compound & symmetry & case & theory & E$_{surf}$ [J m-2] \\
\hline
rhombohedral LiVO$_{3}$ & R-3 & (20-25) surface plane & r2SCAN+rVV10 & 0.7 \\
tetragonal Mn$_{2}$NiBe & P4/nmm & (103) surface plane & DFT-r2SCAN & 2.3 \\